First-principles data

| Formula | Symmetry | Method | Remark | Excess enthalpy over a mechanical mixture of I4/mcm KHF2 and I4/mcm CsHF2 [meV/atom] |
|---|---|---|---|---|
| CsKH2F4 | I422 | DFT-PBEsol | doubtful: the cell and its end members may not have kept one structure | 23.27 |